First-principles data

compound, case, method, remark, O K-edge absorption onset at a cross section of 0.25 Mb [eV], absorption-weighted mean photon energy ⟨E⟩ at the O K edge from 528 to 548 eV [eV], O K-edge XANES peak energy (peak 1 of 2) [eV], position of the 2nd of 2 oxygen K-edge absorption peaks [eV]
non-crystalline InGaZnO4 formed by cooling at 3 kelvin per picosecond, "O atom (of a hydroxyl; neighbours Zn at 2.02 Å (which has 4 O), In at 2.15 Å (6 O), In at 2.46 Å (6 O); H at 0.969 Å; 0.97 Å from the defect) at interstitial H (charge +1; as a hydroxyl; nearest metals Zn at 2.4 Å, In at 2.6 Å, In at 2.7 Å, In at 2.8 Å and In at 2.8 Å), broadened by 1 eV, energy scale aligned to the experimental peak of ZnO", r2SCAN with half a core hole, such values missed their lab check; a learned potential made the glass, 533.52, 540.05, 536.0, 541.2